{"compound": "Nb2HfC2", "space_group": "No. 12", "method": "DFT (r2SCAN)", "density of states within about 0.4 eV of the Fermi level [states/eV per atom]": 0.313}
{"compound": "Ga2RhSc3", "space_group": "No. 123", "system": "(110) surface plane, 9.3 Å thick film", "method": "vdW-DF3-opt1", "theoretical band gap [eV]": 0.0}
{"compound": "La3CoAl3Si2", "system": "(10-10) film, about 12 Å thick (on the ordered crystal's own axes)", "method": "DFT (PBEsol)", "lattice constant a [Å]": 4.333, "lattice constant b [Å]": 7.068, "mean distance to the nearest neighbour [Å]": 2.709, "height between the outermost atoms [Å]": 10.95}
{"compound": "Pt3Zr2Se10", "space_group": "No. 12", "system": "2D form, 1 monolayer", "method": "r2SCAN+D3(BJ)", "remark": "doubtful", "electron effective mass [m_e]": 0.45}
{"compound": "NiIr3", "space_group": "No. 47", "system": "neutral Ni-on-Ir antisite defect (next to 10 Ir and 2 Ni), Ir-rich environment, 32 atoms per supercell", "method": "r2SCAN+SOC", "remark": "doubtful: it includes the strain energy of another functional's geometry", "formation energy [eV]": 0.2}
{"compound": "RhAgGeS4", "space_group": "No. 74", "system": "neutral S-on-Ge antisite defect, 28-atom cell, chemical potentials of the pure elements", "method": "vdW-DF3-opt2", "formation energy [eV]": 2.2}
{"compound": "AgRbO2", "space_group": "No. 63", "system": "(100) surface plane, 7.0 Å thick film", "method": "DFT (r2SCAN)", "ionization potential [eV]": 4.1}
{"compound": "La5Pb3Sb", "space_group": "P63/mcm", "system": "Sn substituting for Pb, 8.33% Sn", "method": "DFT (r2SCAN)", "density of states within about 0.4 eV of the Fermi level [states/eV per atom]": 0.668}